Computed values

La3BeCrS7 [P63], at 600 K | r2SCAN | single-grain lattice thermal conductivity κl (a axis, 100 nm grain): 0.85 W m⁻¹ K⁻¹ | single-grain lattice thermal conductivity κl (b axis, 100 nm grain): 0.85 W m⁻¹ K⁻¹ | lattice contribution to the thermal conductivity along c within one grain of size 100 nm: 1.5 W m⁻¹ K⁻¹
AgIn3Sb2Te2 [P-4m2], at 300 K | r²SCAN+rVV10 | single-grain lattice thermal conductivity κl (a axis, 100 nm grain): 1.9 W m⁻¹ K⁻¹ | single-grain lattice thermal conductivity κl (b axis, 100 nm grain): 1.9 W m⁻¹ K⁻¹ | lattice contribution to the thermal conductivity along c within one grain of size 100 nm: 0.91 W m⁻¹ K⁻¹
Ba2CoInO5 [P21], at 300 K | r²SCAN+U | single-grain lattice thermal conductivity κl (a axis, 100 nm grain): 3.5 W m⁻¹ K⁻¹ | single-grain lattice thermal conductivity κl (b axis, 100 nm grain): 1.5 W m⁻¹ K⁻¹ | lattice contribution to the thermal conductivity along c within one grain of size 100 nm: 1.3 W m⁻¹ K⁻¹
B4BaS7 [Pmn21, orthorhombic], at a temperature of 300 K | r2SCAN | single-grain lattice thermal conductivity κl (a axis, 100 nm grain): 2.2 W m⁻¹ K⁻¹ | single-grain lattice thermal conductivity κl (b axis, 100 nm grain): 3.9 W m⁻¹ K⁻¹ | lattice contribution to the thermal conductivity along c within one grain of size 100 nm: 4.1 W m⁻¹ K⁻¹